DFT (LDA) gives Fe_Ru (site 2 of 2) in OsRu3B8 in Amm2, No. 38 (1 in 9) an a-axis lattice constant of 4.592 Å, a lattice parameter b of 5.653 Å, a c-axis lattice parameter of 7.979 Å, a ⟨dNN⟩ (dopant site, 8-fold coordination) of 2.110 Å and a relative change in mean atomic volume of -1.156 %.

DFT-PBEsol predicts that zinc blende tin monocarbide in F-43m, No. 216 has an a-axis lattice constant of 5.033 Å.

DFT-PBEsol gives RhCuAl2 in P4/mmm an a-axis lattice constant of 2.959 Å and a c-axis lattice parameter of 5.965 Å.

DFT-PBE gives Cu substituting for Cd in CdAl2HfO6 in P-3m1 (1 in 4) an a-axis lattice constant of 3.383 Å, a c-axis lattice parameter of 11.39 Å, a ⟨dNN⟩ (dopant site, 6-fold coordination) of 2.188 Å and a relative change in mean atomic volume of -1.802 %.